First-principles data

ScCuAl₄Ge₂ (space group R3̄m) by PET-OMat-S (machine-learned potential) => enthalpy of formation -0.30 eV atom⁻¹